Calculated properties

RPBE run on Cu2SrAs2 (space group I4/mmm), (101) slab, 3.9 Å thick film finished: work function = 4.49 eV